MACE-MPA-0 (machine-learned potential) predicts that ZrSn7O16 (P1, no. 1) has an enthalpy of mixing ΔH_mix from the Pbca end members ZrO2 and SnO2 of 13.30 meV per atom.
hybrid DFT (HSE06) predicts that ZrIr2Pt (P4/mmm, no. 123) has a Debye temperature from elastic constants of 418.1 K.
DFT (LDA) gives VSnS2Se2 (P-3m1, no. 164) a density of states N(E) averaged over approximately EF ± 0.2 eV of 0.318 states/eV per atom, a spin polarisation of the electronic states near the Fermi level of 48.79 % and a largest local magnetic moment (spin contribution) of 0.991 Bohr magnetons.
hybrid DFT (HSE06) predicts that AlBP2 (P-4m2) (at 4 GPa) has a computed minimum direct energy gap of 1.481 eV.
hybrid DFT (HSE06) gives Cd3ZnSe3Te (Pm, no. 6) (-1.6% (010) biaxial strain) a largest Cd–ligand distance in the first coordination shell of 2.811 Å and a perpendicular strain ε⊥ along the (010) normal of 1.647 %.
DFT (r2SCAN) gives CdZn3STe3 (Amm2, no. 38) a mass per unit volume of 5.420 g/cm3, a mean nearest-neighbor separation of 2.519 Å, an a-axis lattice constant of 4.294 Å, a lattice parameter b of 8.521 Å, a unit-cell parameter c of 12.11 Å and an average bond length from Zn to its 4 closest atoms of 2.595 Å.
MACE-MPA-0+D3(BJ) (machine-learned potential) predicts that NaLa2TaS4O2 (P1) (remark: doubtful) has a Hill shear modulus of 25.41 GPa, an E_Hill of 66.05 GPa, a highest phonon frequency at q = 0 for the cell used in the calculation of 624.1 1/cm, a polycrystalline Poisson's ratio ν (Hill average) of 0.300, a speed of sound (longitudinal, polycrystalline) of 4.144 km/s and an isotropic aggregate VS of 2.216 km/s.
DFT (PBEsol) gives SrRuIrO6 (P312, no. 149) a lowest q = 0 optical phonon frequency ν_opt (minus sign if imaginary) of 109.5 1/cm.
DFT (PBEsol) gives Sr2CrNbO6 (C2/m, no. 12) (under uniaxial strain of +2% in the [010] direction) (remark: not the ground state) a magnetic moment per atom of 0.30 μB/atom.
DFT (PBEsol) gives YRu2AlSi (I4mm, no. 107) a ΔEf of -0.67 eV atom⁻¹.
DFT (LDA) gives Fe3Rh (Pm-3m, no. 221) (remark: not the ground state; doubtful) a ΔEf of -0.02 eV atom⁻¹.
M05-2X predicts that Zn4SSe2Te (Amm2, no. 38) has a computed minimum direct energy gap of 4.163 eV.
r2SCAN+D3(BJ) predicts that ordered BeS0.5Se0.5 (P-4m2, no. 115) has an atomic volume of 15.6 Å^3/atom.
evGW0@r2SCAN gives PNO (Cc, no. 9) a computed minimum direct energy gap of 8.615 eV.
hybrid DFT (HSE06) predicts that ordered Ge0.5Sn0.5 (Pmma, no. 51) has a density of states N(E) averaged over approximately EF ± 0.2 eV of 0.034 states/eV per atom.
HSE06+D3(BJ) gives Au2AsPSe8 (P1, no. 1) a computed energy band gap of 1.33 eV.